At the DFT-r2SCAN level, Mn on Ti's site in rock-salt TiC (Fm-3m) (remark: not checked against measurements) shows a relaxation volume of -2.6 Å³, an on-site magnetic moment of the solute of 2.6 μB, a defect-induced change in total magnetic moment of 2.7 μB, a strain derivative of the formation energy under tensile biaxial strain in the (001) plane of 65 meV/% and a slope of defect formation energy vs. axial tensile strain, uniaxial stress in the [100] direction of 26 meV/%.
According to DFT-HSE06, an added N atom (bonded to 1 O at 1.34 Å and 2 Al at 1.90 to 1.91 Å; 2.5 Å into the amorphous Al2O3 from the interface) at an O vacancy with added N (charge +2; spin moment 1 μB; 2.5 Å into the amorphous Al2O3 from the interface) in a stack of a-Al2O3-coated a-InGaZnO4 (remark: one small model of the interface; includes a wider rearrangement of the stack; atoms move off their sites) has an IAO atomic charge of nitrogen in the electronic ground state of -0.37 e.
At the ωB97M-V//ωB97X-D3(BJ) level, the gas-phase dissociation Zn(CH2tBu)Cl⁺ → ZnCl + CH2tBu⁺ (rearranged) (remark: not checked against measurements) shows a ΔE_diss(0 K) of 0.22 eV.
According to transition-state theory on HSE06-D3(BJ)//r2SCAN+rVV10, the reaction [C4H10O2Si]H* + HfCp(NMe2)3 → [C4H10O2Si]Hf(C5H5)(NMe2)2* + HNMe2 (HfCp(NMe2)3 = (cyclopentadienyl)tris(dimethylamido)hafnium) at a full inhibitor layer of butyltrihydroxysilane (bound by Si(nBu)(OH)3 + H* → SiC4H11O2* + H2O; 2.8 per nm²) on amorphous SiO2 with 4.1 OH per nm² (1.45 nm² cell, gas at 10 Pa) (remark: not checked against measurements; from a constrained structure, not a true saddle; one patch of a glass that a learned potential made; the slab has a lower form; the true top may be higher; with estimated vibrations) has a log10 of the net rate per site in s⁻¹ at 150 °C, ignoring competing reactions of -2.9, a log10 of the net rate per site in s⁻¹ at 250 °C, ignoring competing reactions of -3.3 and a log10 of the net rate per site in s⁻¹ at 350 °C, ignoring competing reactions of -3.6.
At the r2SCAN+rVV10 level, S_O point defect in suspended monolayer SnO (remark: not checked against measurements) shows a formation energy when neutral (from α-S and O2 gas) of 2.65 eV.
According to DD-RSH-CAM, the K interstitial (K_i) in cubic yttrium oxide (remark: this charge state isn't settled) has a dNN(K–O) at q = -1 of 2.44 Å.
According to r2SCAN+rVV10, β-Si3N4(0001) with surface densities of 6.0 nm⁻² OH and 6.0 nm⁻² NH, following replacement of 2.0 nm⁻² OH with Cl (surface unit cell of 1.50 nm²) (remark: from a provisional projection; the starting surface has a lower form) has an average Si-N back-bond ICOHP before surface modification (bonds that stay intact, surface Si that receives 1 added Cl) of -8.18 eV and a mean ICOHP of remaining silicon–nitrogen back bonds after the modification at surface Si attached to 1 added Cl of -8.15 eV.
According to ωB97M-V/C-PCM//B3LYP-D4, the aqueous cleavage of the Al-O bond of Al(OH)2(H2O)-OSi(OH)3 (a cluster model of a silicate of Al) by oxalic acid (3 further explicit waters, etchant at 1 mol/L, a path on which the metal first binds the new group) (remark: this method missed its lab check; includes the metal's uptake of water; the metal may hold too few waters; forms with a further bridge, which can be much lower, were left out) has an IM3 free energy (ΔG) measured from the separate reactants at 25 °C with a new group other than water attached to the metal before bond cleavage of -59.7 kJ/mol, a G_rel of the 4th TS (Al–O bond-breaking step, 25 °C, separated reactants as reference) of -32.3 kJ/mol and a relative Gibbs energy of the post-reaction complex (25 °C, separated reactants as zero) of -36.7 kJ/mol.